Simulation summary

When the neutral Cu_i defect in ordered Ba0.5Sr0.5Te (#166) (supercell size: 28 atoms, reference: pure elements) is calculated with PET-OMat-S (machine-learned potential), the formation energy is 1.35 eV.
We ran PBE0 on K2H2SSe (#2) and found that its 50th-percentile optical transition energy is 9.666 eV.